Computed values

We ran rVV10 on C2H2N4O12 (P21/c) (under biaxial strain of +2.4% in the (010) plane) and found that its computed smallest direct gap is 3.782 eV.

We ran hybrid DFT (HSE06) on SrCaMg4Al4N8 (P1) (+0.75% biaxial strain in the (001) plane) and found that its computed smallest direct gap is 3.645 eV, its energy relative to the unstrained cell is 1.114 meV/atom and its mean in-plane stress, positive in tension is 2.064 GPa.

When scandium pyrogermanate (Sc2Ge2O7) (C2/m) (under 9 GPa pressure) is calculated with mTASK, the computed smallest direct gap is 6.577 eV.

When Si13C (Imm2) (under 5 GPa pressure) is calculated with GAM (remark: doubtful: the gap is so narrow that the bands may be crossed or inverted), the computed smallest direct gap is 0.124 eV.

We ran mBEEF on CdPbF6 (R-3) (under 6 GPa pressure) and found that its computed smallest direct gap is 3.179 eV.

When LaLuS3 (Pnma) is calculated with sX-LDA, the computed smallest direct gap is 3.150 eV.

We ran DD-PBE0 on CsNa2AsSe4 (I-42m) and found that its computed smallest direct gap is 2.688 eV.

We ran CAM-B3LYP on ZnInPTe (R3m) (same cell size and shape as ZnInPSe) and found that its computed smallest direct gap is 4.280 eV.

We ran SCAN0 on LiAg2TaSe4 (I-4) (ε_[100] = -3%, uniaxial) and found that its computed smallest direct gap is 3.383 eV.

We ran HSE06+D3 on sulfur (S) (C2/c) and found that its computed smallest direct gap is 3.158 eV.

We ran DD-PBE0 on RbYbS2 (P63/mmc) (remark: 4f levels left out) and found that its computed smallest direct gap is 4.544 eV.

We ran sX-LDA on BaLiBi (P63/mmc) (under +3.6% shear between [0001] and [1-100]) and found that its computed smallest direct gap is 0.736 eV.